GaN: the GaN(10−10) surface with 4 Mg added and 3 Ga removed, structure a82266 was studied in our DFT code (PBEsol), where its energy relative to the starting structure equals -1.17 eV. Within r2SCAN meta-GGA, a (0001)-oriented surface of rhombohedral ordered Ga0.5Al1.5O3 in #146 is found to have a surface energy per unit area of 1.6 J m-2. Sr3Ti2Ta2O12 in R32 was studied in r2SCAN meta-GGA, where its cell volume per atom equals 13 Å³/atom. ThClF3 in Pnma was studied in HSE06 hybrid DFT, where its calculated band-gap energy equals 6.2 eV. A (001)-oriented surface of orthorhombic barium nickel arsenide (BaNiAs) in #62 was studied in RPBE, where its E_ad of H using RPBE equals 0.00 eV. Within HSE06+D3, WTeSe in P-3m1 is found to have a cell volume per atom of 21 Å³/atom. ballistically displaced Hg in AlAs subjected to −2.5% strain was studied in PBEsol Born-Oppenheimer dynamics, where its displacement threshold energy equals 6.34 eV. a surface of NC–Si–NH–Si(NH)(O)–F dimers strained by +1% was studied in Quantum ESPRESSO (PBE, equivalent core), where its O 1s XPS peak shift equals -0.81 eV and its Si 2p chemical shift for the right-hand atom equals 3.40 eV. Within VASP (PBEsol with hybrid band edges), WS2 containing 10^20.6 Ta atoms/cm³, grown at 525 °C and anion richness 0.6 (0 = anion-poor, 1 = anion-rich) (remark: an upper limit) is found to have a log10 of the compensating charge density in e/cm³ of 12. Within r2SCAN meta-GGA, orthorhombic potassium zinc sulfide (K2ZnS2) in #72 is found to have a net spin moment of 0.0 Bohr magnetons per atom. Within RPBE, rhombohedral potassium lead fluoride (K4PbF6) in #167 (compare: mixture) is found to have a V_RPBE of 23.12 Å³/atom and an energy of formation E_f at the RPBE level of -2.517 eV/atom. Within HSE06 hybrid DFT, 3R-MoS2 in R3m is found to have a calculated minimum direct band gap of 2.14 eV.